Calculated properties

Compound & Symmetry & System & Method & Formation energy from the elements [eV per atom] \\
\hline
C1 Fe2 Nd1 Si1 & Cmcm & no spin & PBE & -0.42 \\
Nb$_{4}$Ir$_{4}$Ga$_{4}$Al & P-43m & - & r²SCAN & -0.59 \\
platinum digermanide & Pa-3 & - & PBE & -0.26 \\
Sm$_{3}$TlC & Pm-3m & - & r²SCAN & -0.50 \\
Mo$_{2}$FeSi$_{2}$ & P4/mbm & - & r²SCAN & -0.26 \\
NiAc$_{2}$TcO$_{6}$ & P2$_{1}$/c & - & r2SCAN+U & -2.76 \\
TbNiGa$_{2}$ & Cmmm & - & PBE & -0.64 \\
Na5Sc3Mo2O10 & C2/m & - & r²SCAN & -2.60 \\